{"compound": "AuLiMgSn", "space_group": "F-43m, #216", "system": "r2SCAN lattice parameters and atomic positions", "method": "PBEsol + Boltzmann transport with a constant mean free path", "remark": "not checked against measurements; the lattice has imaginary phonons at 295 K in one or more functionals", "[ρ(B) − ρ(0)]/ρ(0) (orbital, B ⊥ J, mean of three axes, Bλ = 100 T nm) [%]": 2.4, "[ρ(B) − ρ(0)]/ρ(0) (orbital, B ⊥ J, mean of three axes, Bλ = 1000 T nm) [%]": 66, "ordinary (orbital) longitudinal magnetoresistance averaged over three axes at a field–mean-free-path product of 100 T nm [%]": 2.4, "ordinary (orbital) longitudinal magnetoresistance averaged over three axes at a field–mean-free-path product of 1000 T nm [%]": 29}
{"compound": "Heusler LuNi2Sn", "space_group": "Fm-3m, #225", "system": "r2SCAN lattice parameters and atomic positions", "method": "r²SCAN + SOC + Boltzmann transport with a constant mean free path", "remark": "not checked against measurements", "[ρ(B) − ρ(0)]/ρ(0) (orbital, B ⊥ J, mean of three axes, Bλ = 100 T nm) [%]": 1.5, "[ρ(B) − ρ(0)]/ρ(0) (orbital, B ⊥ J, mean of three axes, Bλ = 1000 T nm) [%]": 38, "ordinary (orbital) longitudinal magnetoresistance averaged over three axes at a field–mean-free-path product of 100 T nm [%]": 0.78, "ordinary (orbital) longitudinal magnetoresistance averaged over three axes at a field–mean-free-path product of 1000 T nm [%]": 17}
{"compound": "Cu4Ge4Sc3", "space_group": "Immm, #71", "system": "structure optimized with r2SCAN, axes chosen so that c > b > a", "method": "LAK + Boltzmann transport with a constant mean free path", "remark": "not checked against measurements", "[ρ(B) − ρ(0)]/ρ(0) (orbital, B ⊥ J, mean of three axes, Bλ = 100 T nm) [%]": 1.2, "[ρ(B) − ρ(0)]/ρ(0) (orbital, B ⊥ J, mean of three axes, Bλ = 1000 T nm) [%]": 32, "ordinary (orbital) longitudinal magnetoresistance averaged over three axes at a field–mean-free-path product of 100 T nm [%]": 0.41, "ordinary (orbital) longitudinal magnetoresistance averaged over three axes at a field–mean-free-path product of 1000 T nm [%]": 7.0}
{"compound": "BW2", "space_group": "I4/mcm, #140", "system": "r2SCAN lattice parameters and atomic positions", "method": "PBEsol + Boltzmann transport with a constant mean free path", "remark": "not checked against measurements; the lattice has imaginary phonons at 295 K in one or more functionals", "[ρ(B) − ρ(0)]/ρ(0) (orbital, B ⊥ J, mean of three axes, Bλ = 100 T nm) [%]": 2.1, "[ρ(B) − ρ(0)]/ρ(0) (orbital, B ⊥ J, mean of three axes, Bλ = 1000 T nm) [%]": 41, "ordinary (orbital) longitudinal magnetoresistance averaged over three axes at a field–mean-free-path product of 100 T nm [%]": 0.84, "ordinary (orbital) longitudinal magnetoresistance averaged over three axes at a field–mean-free-path product of 1000 T nm [%]": 15}
{"compound": "Ca2Pd3Ge", "space_group": "R-3m", "system": "r2SCAN structure", "method": "HSE06 + Boltzmann transport with a constant mean free path", "remark": "not checked against measurements", "[ρ(B) − ρ(0)]/ρ(0) (orbital, B ⊥ J, mean of three axes, Bλ = 100 T nm) [%]": 2.8, "[ρ(B) − ρ(0)]/ρ(0) (orbital, B ⊥ J, mean of three axes, Bλ = 1000 T nm) [%]": 60, "ordinary (orbital) longitudinal magnetoresistance averaged over three axes at a field–mean-free-path product of 100 T nm [%]": 1.5, "ordinary (orbital) longitudinal magnetoresistance averaged over three axes at a field–mean-free-path product of 1000 T nm [%]": 26}
{"compound": "LaRh", "space_group": "Cmcm, #63", "system": "structure optimized with r2SCAN, axes chosen so that b > c > a", "method": "LAK + Boltzmann transport with a constant mean free path", "remark": "not checked against measurements", "[ρ(B) − ρ(0)]/ρ(0) (orbital, B ⊥ J, mean of three axes, Bλ = 100 T nm) [%]": 2.4, "[ρ(B) − ρ(0)]/ρ(0) (orbital, B ⊥ J, mean of three axes, Bλ = 1000 T nm) [%]": 74, "ordinary (orbital) longitudinal magnetoresistance averaged over three axes at a field–mean-free-path product of 100 T nm [%]": 1.0, "ordinary (orbital) longitudinal magnetoresistance averaged over three axes at a field–mean-free-path product of 1000 T nm [%]": 25}
{"compound": "Cu2ZrIn", "space_group": "Fm-3m", "system": "r2SCAN structure", "method": "PBEsol + Boltzmann transport with a constant mean free path", "remark": "not checked against measurements", "[ρ(B) − ρ(0)]/ρ(0) (orbital, B ⊥ J, mean of three axes, Bλ = 100 T nm) [%]": 0.21, "[ρ(B) − ρ(0)]/ρ(0) (orbital, B ⊥ J, mean of three axes, Bλ = 1000 T nm) [%]": 11, "ordinary (orbital) longitudinal magnetoresistance averaged over three axes at a field–mean-free-path product of 100 T nm [%]": 0.27, "ordinary (orbital) longitudinal magnetoresistance averaged over three axes at a field–mean-free-path product of 1000 T nm [%]": 14}
{"compound": "As4MgRh6", "space_group": "P-6m2, #187", "system": "r2SCAN lattice parameters and atomic positions", "method": "r²SCAN + Boltzmann transport with a constant mean free path", "remark": "not checked against measurements", "[ρ(B) − ρ(0)]/ρ(0) (orbital, B ⊥ J, mean of three axes, Bλ = 100 T nm) [%]": 3.3, "[ρ(B) − ρ(0)]/ρ(0) (orbital, B ⊥ J, mean of three axes, Bλ = 1000 T nm) [%]": 79, "ordinary (orbital) longitudinal magnetoresistance averaged over three axes at a field–mean-free-path product of 100 T nm [%]": 2.1, "ordinary (orbital) longitudinal magnetoresistance averaged over three axes at a field–mean-free-path product of 1000 T nm [%]": 26}